Simulation summary

* amorphous hydrogenated silicon carbide (a-SiC:H) containing 42 at.% hydrogen (Si40C44H60 model), reaction Si-C + H2S → Si-SH + H-C of one molecule with one Si-C bond, at one 1.9 Å bond picked for a low transition state, with the attacked Si bonded to 4 C, and the leaving C to 4 Si at angles of 84°, 104° and 136° to the bond, in the product: r2SCAN+rVV10 (remark: the glass is a bond-switching model) d(Si–C) between the attacked and leaving atoms 3.06 Å, r(Si_attacked–S_molecule) 2.20 Å, internuclear distance r from the transferred H to the S of the attacking molecule 2.34 Å, distance between the leaving-group carbon and the transferring hydrogen 1.09 Å